First-principles data

When Ni incorporated on the Y sublattice in cubic Y$_{2}$O$_{3}$ (charge +1, on the Y site with 6 O at 2.28 Å, atom: Y with 6 O at 2.22 to 2.33 Å, 4.0 Å from the defect) is calculated with r2SCAN ΔSCF (remark: such values missed their lab check, which had only other elements), the Y 3d XPS chemical shift vs. the equivalent site in the defect-free crystal is 0.29 eV, the ΔE$_{B}$(Y 3d) relative to the perfect-crystal Y site average is 0.26 eV, the initial-state contribution to the Y 3d core-level shift relative to the same site in the perfect crystal is 0.35 eV and the final-state contribution to the Y 3d core-level shift relative to the same site in the perfect crystal is -0.06 eV.